Computed values

[PBE0-D3(BJ)//ωB97X-D3(BJ)] vapor-phase conversion of Al(CH3)3 to Al((CH3)3CNH)(CH3)2 by protonolysis with (CH3)3CNH2 (byproduct CH4) (remark: the same calculation in ωB97M-V missed its lab check on activation energies): ΔH‡ (298 K, singlet path, vs. separated reactants) = 0.7 kJ/mol
[CCSD(T)//ωB97M-V] gas-phase reaction Ir(MeCp)(cod) + NH3 → Ir(NH2)(cod) + MeCpH, cod: 1,5-cyclooctadiene (remark: not checked against measurements; the saddle lies below the separated products; the barrier from the reactants' complex may be much higher): one-step activation enthalpy at 298 K relative to the separated reactants = 140.7 kJ/mol
[ωB97M-V//ωB97X-D3(BJ)] reaction of MoO2Br2 with SiHCl3 to form MoO2(SiCl3)Br and HBr in the gas phase (remark: not checked against measurements): ΔH‡ (298 K, singlet path, vs. separated reactants) = 175.1 kJ/mol
[PW6B95-D3(BJ)//ωB97X-D3(BJ)] the gas-phase reaction WCl5 + Si(OH)2(OSiH3)2 → W(OSi(OH)(OSiH3)2)Cl4 + HCl, second reactant: a molecular model of a geminal silanol; surface modeled: silica (remark: not checked against measurements; strong spin-orbit coupling is left out): doublet TS enthalpy relative to isolated reactants (T = 298 K) = -19.8 kJ/mol
[PW6B95-D3(BJ)//ωB97X-D3(BJ)] exchange reaction AlF3(g) + Si2H6(g) → AlHF2(g) + SiH3SiH2F(g) (remark: not checked against measurements; the saddle lies below the separated products): ΔH‡ (298 K, singlet path, vs. separated reactants) = 24.0 kJ/mol
[ωB97M-V//PBE0-D3(BJ) in PySCF] gas-phase reaction WOBr4 + SiH4 → W(O)HBr3 + SiH3Br (remark: not checked against measurements): one-step activation enthalpy at 298 K relative to the separated reactants = 70.0 kJ/mol
[PW6B95-D3(BJ)//ωB97X-D3(BJ)] vapor-phase oxidative addition (OA) step CuCl + SiH2Cl2 → Cu(SiH2Cl)Cl2 (remark: the same calculation in ωB97M-V missed its lab check on activation energies): enthalpy barrier at 298 K with respect to the free reactants on the triplet potential energy surface = 229.0 kJ/mol
[PW6B95-D3(BJ)//ωB97X-D3(BJ)] the gas-phase reaction RuO4 + SiF(OH)(OSiH3)2 → RuO3(OSiF(OSiH3)2)(OH), second reactant: a molecular model of a silanol beside a fluoride; surface modeled: silica (remark: not checked against measurements): ΔH‡ (298 K, singlet path, vs. separated reactants) = 114.6 kJ/mol